First-principles data

The band of the symmetric Si-O stretch of O bonded to C and Si (mixed with the symmetric Si-O stretch of O bonded to two Si; one mode per cell) at the reacting site after the step O-H* + SiPh(OMe)3 → O-SiPh(OMe)2* + MeOH on amorphous SiO₂ with a surface OH density of 4.1 nm⁻² (A_cell = 1.5 nm²) was studied in DFT-PBEsol (remark: not checked against measurements; one small patch, and a learned potential made the glass; the product may have lower forms; rough, from few k-points), where its infrared band strength per cell, summed over the two in-plane axes equals 150 km/mol. The band of the bend of OH bonded to Ga and In (the highest in wavenumber of 3 such; one mode per cell) at the reacting site before the step O-H* + O-SiH2(NEt2)* → (O)2SiH2* + HNEt2 (earlier: SiH2(NEt2)2 binds at O-H and loses NEt2 as HNEt2) on amorphous InGaZnO₄ with a surface OH density of 6.9 nm⁻² (A_cell = 1.2 nm²) was studied in r2SCAN+rVV10 (remark: not checked against measurements; one small patch, and a learned potential made the glass), where its infrared intensity I_⊥ (per cell, field perpendicular to the surface plane) equals 5.3 km/mol. Within rev-vdW-DF2, the band of the free N-H stretch of hydrogen-bonded NH2 bonded to Si (the lower in wavenumber of 2 such; one mode per cell) at the reacting site after the step N-HfCl(NH2)2* + NH3 → N-Hf(NH2)3* + HCl (earlier: HfCl4 binds at N-H and loses Cl as HCl, then NH3 replaces the grafted group's Cl with NH2, releasing HCl (twice)) on (0001) face of beta-Si₃N₄ carrying 6.0 NH₂ sites and 6.0 NH sites per nm² (A_cell = 1.5 nm²) (remark: not checked against measurements; the product may have lower forms) is found to have an infrared intensity I_⊥ (per cell, field perpendicular to the surface plane) of 0.2 km/mol. The band of the C-H stretch of CH2 bonded to C and Ga (mixed with the C-H stretch of CH3 bonded to C; the higher in wavenumber of 2 such; one mode per cell) at the reacting site after the step O-H* + GaEt3 → O-GaEt2* + C2H6 on hydroxylated (1̄11) surface of monoclinic HfO₂ with 2.3 terminal OH/nm² and 2.3 bridging OH/nm² (A_cell = 1.3 nm²) was studied in DFT-PBEsol (remark: not checked against measurements; the product may have lower forms), where its infrared intensity I_⊥ (per cell, field perpendicular to the surface plane) equals 0.6 km/mol. Within rev-vdW-DF2, the band of the skeletal bend at C bonded to Al and O (mixed with the skeletal bend at Al bonded to 9 Al and C; motion of the slab's own bonds; one mode per cell) at the reacting site after the step Mo(CO)6 → Mo(CO)5* + CO* on bare (111)-oriented Al (A_cell = 1.1 nm²) (remark: not checked against measurements; the product may have lower forms) is found to have an infrared intensity I_⊥ (per cell, field perpendicular to the surface plane) of 0.1 km/mol. The band of the wag of SiH2 bonded to C and Ge (mixed with the rock of CH3 bonded to Si; Si-C stretch of CH3 bonded to Si; one mode per cell) at the reacting site after the step SiH3CH3(g) → SiH2CH3* + H* (at two bonded surface atoms (bare Ge and bare Ge)) on otherwise hydrogen-terminated Si(110) surface (A_cell = 1.3 nm²) was studied in DFT-PBEsol (remark: not checked against measurements; the product may have lower forms), where its infrared intensity I_⊥ (per cell, field perpendicular to the surface plane) equals 11 km/mol. The band of the Mo-O stretch of O bonded to Mo and Zn (one mode per cell) at the reacting site after the step MoO2Cl2 → MoO2Cl* + Cl* on bare wz-ZnO(101̄0) (A_cell = 1.3 nm²) was studied in DFT-PBEsol (remark: not checked against measurements; the product may have lower forms), where its infrared intensity I_⊥ (per cell, field perpendicular to the surface plane) equals 1.3 km/mol. Within rev-vdW-DF2, the band of the skeletal bend at C bonded to three C and Ru (mixed with the C-C stretch of CH2 bonded to two C; skeletal bend at CH bonded to two C and Ru; the lower in wavenumber of 2 such; one mode per cell) at the reacting site after the step Ru(EtCp)2 → C14H17Ru* + H* (Ru(EtCp)2 dissociates at a C-H bond of an ethyl's CH3) on bare (111)-oriented Ir (A_cell = 1.0 nm²) (remark: not checked against measurements; the product may have lower forms) is found to have an infrared intensity I_⊥ (per cell, field perpendicular to the surface plane) of 0.1 km/mol.